When the reaction HBr(g) → Br(surface) + 1/2 H2(g) on originally adsorbate-free Si(100) with buckled dimer rows in p(2×2) order, with 3.4 Br nm⁻² added by adsorption (surface area of 1.18 nm² per cell) is calculated with RPBE//r²SCAN+rVV10 (remark: r2SCAN+rVV10 missed its lab check on metals), the mean ΔE_rxn from zero up to this coverage is -1.51 eV. When the reaction HCl(g) → Cl(surface) + 1/2 H2(g) on copper (111) surface, bare before adsorption, with 18.2 × 10¹⁴ Cl atoms/cm² adsorbed (surface area of 0.66 nm² per cell) is calculated with r²SCAN+rVV10 (remark: this method missed its lab check; a rebuilt layer, which a real surface needn't reach; r2SCAN+rVV10's magnetism here may be an artefact), the mean ΔE_rxn from zero up to this coverage is -0.57 eV. We ran r²SCAN+rVV10 on the reaction 1/2 O2(g) → O(surface) on aluminum (110) surface, bare before adsorption, with 2.2 × 10¹⁴ O atoms/cm² adsorbed (surface area of 0.90 nm² per cell) (remark: this method missed its lab check) and found that its mean ΔE_rxn from zero up to this coverage is -4.36 eV and its coverage-averaged reaction energy, 1.1 nm⁻² → this coverage is -4.46 eV. We ran rev-vdW-DF2//r²SCAN+rVV10 on the reaction HF(g) → HF(surface, split or whole) on a-HfO2 surface prepared with 6.7 OH per nm² and then dosed to an uptake of 3.3 HF per nm² (surface area of 1.20 nm² per cell) (remark: not checked against measurements; a rebuilt layer, which a real surface needn't reach; one patch of a glass that a learned potential made) and found that its mean ΔE_rxn from zero up to this coverage is -1.37 eV and its coverage-averaged reaction energy, 1.7 nm⁻² → this coverage is -1.22 eV. We ran RPBE//r²SCAN+rVV10 on the reaction N(surface) + O2(g) → 2 O(surface) + 1/2 N2(g) on TiN(100), starting from the clean surface, with 2.8 N per nm² each exchanged for 2 O (surface area of 0.71 nm² per cell) (remark: not checked against measurements; a rebuilt layer, which a real surface needn't reach) and found that its mean ΔE_rxn from zero up to this coverage is -5.17 eV. We ran HSE06//r²SCAN+rVV10 on the reaction HCl(g) → HCl(surface, split or whole) on initially bare α-quartz SiO2(0001), closed by siloxane bridges, after adsorbing 3.5 HCl per nm² (1.44 nm² cell) (remark: not checked against measurements; a rebuilt layer, which a real surface needn't reach) and found that its mean ΔE_rxn from zero up to this coverage is -0.52 eV and its coverage-averaged reaction energy, 2.8 nm⁻² → this coverage is -0.40 eV. We ran RPBE//r²SCAN+rVV10 on the reaction N(surface) + 3 HF(g) → 3 F(surface) + NH3(g) on rearranged form of amorphous Si3N4 with F and NH, after replacing 2.6 N per nm² by 3 F each (1.16 nm² cell) (remark: not checked against measurements; a rebuilt layer, which a real surface needn't reach; its edge-sharing tetrahedra may be unusually reactive; one patch of a glass that a learned potential made) and found that its mean ΔE_rxn from zero up to this coverage is -3.44 eV and its coverage-averaged reaction energy, 1.7 nm⁻² → this coverage is -2.86 eV. When the reaction NH2(surface) + 1/2 F2(g) → F(surface) + 1/2 N2(g) + H2(g) on AlN(10-10), with one NH2 on each top Al and one H on each top N, after replacing 2.2 NH2 per nm² by F (0.93 nm² cell) is calculated with r²SCAN+rVV10 (remark: not checked against measurements), the mean ΔE_rxn from zero up to this coverage is -3.27 eV.